Calculated properties

| Compound | Space group | Functional | Remark | Result |
|---|---|---|---|---|
| Sr2ZnPbS4 | P2/m | mBEEF | - | hole mass (harmonic mean over directions) 0.686 m_e |
| Ag2Cu4AsPS8 | Pm | PBEsol | - | hole mass (harmonic mean over directions) 0.663 m_e; shear modulus (Hill average) 28.27 GPa; Young's modulus (Hill average) 75.93 GPa; highest zone-centre vibration of the computed cell 469.3 cm⁻¹; energy of mixing from AgCu2PS4 and AgCu2AsS4 in the Pmn21 structure 2.013 meV/atom; Poisson's ratio (Hill average) 0.343 |
| ordered Cs0.5Rb0.5H2N | Pm | PBEsol | doubtful | hole mass (harmonic mean over directions) 1.714 m_e |
| Cs4H4S2TeSe | Cm | LDA | doubtful | hole mass (harmonic mean over directions) 0.762 m_e |
| KLiMgS2 | I-4m2 | TM | - | hole mass (harmonic mean over directions) 1.162 m_e |
| Ga6Se5S | Cm | rVV10 | doubtful: it relaxed to a cell whose proportions differ from the given one's by over 8% | hole mass (harmonic mean over directions) 0.125 m_e; shear modulus (Hill average) 17.30 GPa; Young's modulus (Hill average) 43.90 GPa; highest zone-centre vibration of the computed cell 298.7 cm⁻¹; energy of mixing from GaS and GaSe in the R-3m structure 2.569 meV/atom; Poisson's ratio (Hill average) 0.269 |
| MgZn2Se3 | P31m | OFR2 | - | hole mass (harmonic mean over directions) 0.391 m_e |
| Rb3AuI2 | I4/mmm | rev-vdW-DF2 | doubtful | hole mass (harmonic mean over directions) 1.939 m_e |
| TiIrCdAl | F-43m | LDA | doubtful: the gap is so narrow that the bands may be inverted | hole mass (harmonic mean over directions) 0.723 m_e |
| silver lanthanum tungstate | I-4 | PBEsol | doubtful | hole mass (harmonic mean over directions) 5.572 m_e |
| ordered Cs0.5Rb1.5FeO2 | Amm2 | HSE06 | doubtful | hole mass (harmonic mean over directions) 6.617 m_e |
| In2BP3 | I-4m2 | r²SCAN | - | hole mass (harmonic mean over directions) 0.197 m_e |
| Ba2Pb2SbSe2Br | I4/mmm | HISS | - | hole mass (harmonic mean over directions) 0.383 m_e |
| BaAg2SnS3Se | P1 | r²SCAN | - | hole mass (harmonic mean over directions) 0.447 m_e |
| Rb2MgC2O6 | R-3m | PBEsol | doubtful | hole mass (harmonic mean over directions) 1.777 m_e |
| BaSrPtO3 | C2/m | PBEsol | - | hole mass (harmonic mean over directions) 1.506 m_e; shear modulus (Hill average) 52.01 GPa; Young's modulus (Hill average) 134.2 GPa; Poisson's ratio (Hill average) 0.291; longitudinal speed of sound in a polycrystal 4.669 km/s |